DFT results

Formula, Space group, Functional, Formation energy [eV/atom], measured
wolframite InTaO4, P2/c, DFT (r2SCAN), -2.6, -
Sb16Se3, R-3m, r2SCAN+rVV10, -0.1, -
MgNi2O3, Immm, DFT (r2SCAN), -1.8, -
LiBC4N4 (lithium tetracyanoborate), P-43m, r2SCAN+rVV10, 0.0, -
Ga3ZnPr, I4mm, DFT (r2SCAN), -0.5, -
CaCu6Ge2, C2/m, DFT (r2SCAN), -0.1, -
Sr2VO9P2, Cc, r2SCAN+U, -3.0, -
LiNb2O5, P-1, DFT (r2SCAN), -2.7, -
ZnCu4Pt3, Immm, DFT (r2SCAN), -0.3, -
Pb4Au, Ccce, DFT (r2SCAN), 0.0, -
Ir2ThGe2, P4/nmm, DFT (r2SCAN), -0.9, -
ordered ZnSe0.2S0.8, I-4m2, r2SCAN+rVV10, -0.9, -
CuBr2 (copper(II) bromide), C2/m, r2SCAN+rVV10, -0.4, formation enthalpy = -0.4899 eV/atom (monoclinic)
ordered Cd0.5Zn0.5SnAs2, I-4, HSE06+D3, -0.2, -
L12 PbPt3, -, DFT (r2SCAN), -0.1, -
Zr5GeSb3, P63/mcm, DFT (r2SCAN), -0.9, -
chalcopyrite ZnGeSb2, -, DFT (PBEsol), 0.0, -
GeNbTe6, C2/m, r2SCAN+rVV10, -0.2, -
4H-silicon carbide, P63mc, DFT (r2SCAN), -0.3, formation enthalpy = -0.345 eV/atom (4H)
TaAgK2S4, Fddd, r2SCAN+rVV10, -1.2, -
ScNi2Al, Fm-3m, r2SCAN+rVV10, -0.6, -
BaTl2O2, R-3m, DFT (r2SCAN), -1.5, -
rock-salt yttrium bismuthide, Fm-3m, DFT (r2SCAN), -1.1, "formation enthalpy = -44 kcal/mol, or -0.954 eV/atom (NaCl type)"
Ru2MgSi2, I4/mmm, DFT (r2SCAN), -0.5, -
Au2AlBS4, I-4, r2SCAN+rVV10, -0.4, -
SnCu2Y2, P4/mbm, DFT (r2SCAN), -0.5, -
SnSiO3, R-3, HSE06+D3, -2.3, -
Ru4Cu3YO12, Im-3, DFT (r2SCAN), -1.4, -
Zn3BeS4, I-42m, hybrid DFT (HSE06), -1.0, -
SnMgBi2O6, R3, r2SCANh, -1.8, -
CrGaO3, C2/c, DFT (r2SCAN), -2.3, -
AlPdSc, P-62m, DFT (r2SCAN), -0.9, -